Within DFT (r2SCAN), a Ga atom (bonded to 4 O; 2.89 Å from the defect) at interstitial H (charge +1; as a hydroxyl; nearest metals Zn at 2.4 Å, Zn at 2.4 Å, Zn at 2.7 Å, In at 2.8 Å and Ga at 2.9 Å) in a-InGaZnO₄ at a low density of 5.24 g/cm³ (remark: not checked against measurements; a learned potential made the glass; includes a lasting rearrangement of the glass; without the cell's charged background, about 0.2 eV higher per unit of positive charge; with the core hole its sign may differ) is found to have an initial-state Ga 1s core-level shift (CLS) from the mean Ga binding energy in the defect-free film of -0.06 eV and an initial-state Ga 1s core-level shift (CLS) from the same atom's binding energy in the pristine structure of 0.19 eV.
Within DFT (r2SCAN), a Ga atom (bonded to 5 O; 3.50 Å from the defect) at an O vacancy with two H 4.2 and 7.2 Å away (charge +2; as one H on metal and a hydroxyl; the missing O was bonded to 3 Ga; the metals nearest to the vacant site are Ga at 1.9 Å, Ga at 2.2 Å, Ga at 2.3 Å, Ga at 3.0 Å and Ga at 3.0 Å) in amorphous In-Ga oxide (In:Ga = 1:5) (remark: not checked against measurements; a learned potential made the glass; without the cell's charged background, about 0.2 eV higher per unit of positive charge; with the core hole its sign may differ) is found to have an initial-state Ga 1s core-level shift (CLS) from the mean Ga binding energy in the defect-free film of -0.23 eV and an initial-state Ga 1s core-level shift (CLS) from the same atom's binding energy in the pristine structure of 0.36 eV.
A Ga atom (bonded to 5 O; 2.38 Å from the defect) at interstitial H (charge -1; as a hydroxyl; nearest metals Zn at 2.4 Å, Ga at 2.4 Å, Ga at 2.5 Å, Ga at 2.7 Å and In at 2.9 Å) in non-crystalline In–Ga–Zn oxide with [In]:[Ga]:[Zn] = 3:2:1 was studied in DFT (r2SCAN) (remark: not checked against measurements; a learned potential made the glass; metals trap two of the electrons, and in HSE06 such forms are almost never as stable as charge +1; includes a lasting rearrangement of the glass; without the cell's charged background, about 0.2 eV higher per unit of positive charge; with the core hole its sign may differ), where its initial-state Ga 1s core-level shift (CLS) from the mean Ga binding energy in the defect-free film equals -0.01 eV and its initial-state Ga 1s core-level shift (CLS) from the same atom's binding energy in the pristine structure equals 0.10 eV.
Within DFT (r2SCAN), a Ga atom (with a share of the trapped electrons; neighbours O at 1.93, 1.94, 2.02 and 2.04 Å; nearest metal In at 2.80 Å; 3.29 Å from the defect) at interstitial H (charge -1; as a hydroxyl; nearest metals Ga at 2.5 Å, In at 2.7 Å, In at 2.8 Å, In at 3.0 Å and In at 3.1 Å) in amorphous indium gallium oxide with an atomic In:Ga ratio of 2:1 (remark: not checked against measurements; a learned potential made the glass; it may ionize in a larger cell; metals trap two of the electrons, and in HSE06 such forms are almost never as stable as charge +1; includes a lasting rearrangement of the glass; without the cell's charged background, about 0.2 eV higher per unit of positive charge; with the core hole its sign may differ) is found to have an initial-state Ga 1s core-level shift (CLS) from the mean Ga binding energy in the defect-free film of 0.03 eV and an initial-state Ga 1s core-level shift (CLS) from the same atom's binding energy in the pristine structure of -0.01 eV.
Within DFT (r2SCAN), a Ga atom (neighbours O at 1.87, 1.88 and 1.90 Å; H at 1.55 Å; nearest metal Zn at 2.83 Å; 1.55 Å from the defect) at an O vacancy holding two H (charge 0; as two H on metals; the missing O was bonded to 3 Ga; nearest metals Ga at 2.1 Å, Ga at 2.3 Å, Ga at 2.9 Å, Zn at 3.0 Å and Ga at 3.2 Å) in non-crystalline In–Ga–Zn oxide with [In]:[Ga]:[Zn] = 1:4:1 (remark: not checked against measurements; a learned potential made the glass; includes a lasting rearrangement of the glass; with the core hole its sign may differ) is found to have an initial-state Ga 1s core-level shift (CLS) from the mean Ga binding energy in the defect-free film of 0.00 eV and an initial-state Ga 1s core-level shift (CLS) from the same atom's binding energy in the pristine structure of -0.14 eV.
Within DFT (r2SCAN), a Ga atom (bonded to 5 O; 3.86 Å from the defect) at an O vacancy holding one H (charge -1; as H on metal; the missing O was bonded to 1 In and 3 Zn; nearest metals Zn at 2.0 Å, Zn at 2.2 Å, In at 2.2 Å, Zn at 2.4 Å and Zn at 3.2 Å) in non-crystalline In–Ga–Zn oxide with [In]:[Ga]:[Zn] = 2:1:3 (remark: not checked against measurements; a learned potential made the glass; it may ionize in a larger cell; metals trap two of the electrons, and in HSE06 such forms are almost never as stable as charge +1; without the cell's charged background, about 0.2 eV higher per unit of positive charge; with the core hole its sign may differ) is found to have an initial-state Ga 1s core-level shift (CLS) from the mean Ga binding energy in the defect-free film of -0.09 eV and an initial-state Ga 1s core-level shift (CLS) from the same atom's binding energy in the pristine structure of 0.11 eV.
Within DFT (r2SCAN), a Ga atom (with a share of the trapped electrons; neighbours O at 1.84, 1.90 and 2.03 Å; nearest metal Zn at 2.56 Å; 1.59 Å from the defect) at an O vacancy (charge 0; the missing O was bonded to 2 In, 1 Ga and 1 Zn; nearest metals Ga at 1.6 Å, In at 1.9 Å, Zn at 2.3 Å, In at 2.7 Å and Ga at 3.0 Å) in non-crystalline In–Ga–Zn oxide with [In]:[Ga]:[Zn] = 1:1:2 (remark: not checked against measurements; a learned potential made the glass; includes a lasting rearrangement of the glass; with the core hole its sign may differ) is found to have an initial-state Ga 1s core-level shift (CLS) from the mean Ga binding energy in the defect-free film of 0.25 eV and an initial-state Ga 1s core-level shift (CLS) from the same atom's binding energy in the pristine structure of 0.31 eV.
A Ga atom (bonded to 4 O; 3.50 Å from the defect) at an O vacancy holding one H (charge +1; as H on metal; the missing O was bonded to 2 In and 1 Ga; nearest metals Ga at 1.9 Å, In at 2.7 Å, Ga at 3.0 Å, Ga at 3.2 Å and In at 3.2 Å) in amorphous indium gallium oxide with an atomic In:Ga ratio of 1:2 was studied in DFT (r2SCAN) (remark: not checked against measurements; a learned potential made the glass; without the cell's charged background, about 0.2 eV higher per unit of positive charge; with the core hole its sign may differ), where its initial-state Ga 1s core-level shift (CLS) from the mean Ga binding energy in the defect-free film equals 0.17 eV and its initial-state Ga 1s core-level shift (CLS) from the same atom's binding energy in the pristine structure equals -0.07 eV.
Within DFT (r2SCAN), a Ga atom (bonded to 5 O; 2.75 Å from the defect) at interstitial H (charge +1; as a hydroxyl; nearest metals Ga at 2.4 Å, Zn at 2.5 Å, Zn at 2.5 Å, Ga at 2.6 Å and Ga at 2.8 Å) in amorphous Ga-Zn oxide (Ga:Zn = 5:1) (remark: not checked against measurements; a learned potential made the glass; without the cell's charged background, about 0.2 eV higher per unit of positive charge; with the core hole its sign may differ) is found to have an initial-state Ga 1s core-level shift (CLS) from the mean Ga binding energy in the defect-free film of 0.22 eV and an initial-state Ga 1s core-level shift (CLS) from the same atom's binding energy in the pristine structure of 0.24 eV.
Within DFT (r2SCAN), a Ga atom (bonded to 4 O; 3.74 Å from the defect) at an O vacancy holding one H (charge -1; as H on metal; the missing O was bonded to 1 In and 2 Zn; nearest metals Zn at 1.6 Å, Zn at 1.8 Å, In at 1.8 Å, Zn at 2.8 Å and In at 2.9 Å) in non-crystalline In–Ga–Zn oxide with [In]:[Ga]:[Zn] = 1:1:4 (remark: not checked against measurements; a learned potential made the glass; metals trap two of the electrons, and in HSE06 such forms are almost never as stable as charge +1; without the cell's charged background, about 0.2 eV higher per unit of positive charge; with the core hole its sign may differ) is found to have an initial-state Ga 1s core-level shift (CLS) from the mean Ga binding energy in the defect-free film of 0.14 eV and an initial-state Ga 1s core-level shift (CLS) from the same atom's binding energy in the pristine structure of 0.09 eV.
A Ga atom (bonded to 4 O; to 5 O without the defect; 3.44 Å from the defect) at an O vacancy holding one H (charge -1; as H on metal; the missing O was bonded to 2 Ga and 1 Zn; nearest metals Ga at 1.5 Å, Ga at 1.6 Å, Zn at 2.0 Å, Ga at 3.5 Å and Zn at 3.5 Å) in non-crystalline In–Ga–Zn oxide with [In]:[Ga]:[Zn] = 1:3:2 was studied in DFT (r2SCAN) (remark: not checked against measurements; a learned potential made the glass; metals trap two of the electrons, and in HSE06 such forms are almost never as stable as charge +1; without the cell's charged background, about 0.2 eV higher per unit of positive charge; with the core hole its sign may differ), where its initial-state Ga 1s core-level shift (CLS) from the mean Ga binding energy in the defect-free film equals -0.31 eV and its initial-state Ga 1s core-level shift (CLS) from the same atom's binding energy in the pristine structure equals -0.02 eV.
Within DFT (r2SCAN), a Ga atom (bonded to 4 O; 2.84 Å from the defect) at interstitial H (charge -1; as H on metal; nearest metals Ga at 1.6 Å, Ga at 1.8 Å, Ga at 2.8 Å, In at 3.0 Å and Ga at 3.2 Å) in non-crystalline In–Ga–Zn oxide with [In]:[Ga]:[Zn] = 1:2:1 (remark: not checked against measurements; a learned potential made the glass; usually not the lowest form at this charge; without the cell's charged background, about 0.2 eV higher per unit of positive charge; with the core hole its sign may differ) is found to have an initial-state Ga 1s core-level shift (CLS) from the mean Ga binding energy in the defect-free film of -0.04 eV and an initial-state Ga 1s core-level shift (CLS) from the same atom's binding energy in the pristine structure of 0.05 eV.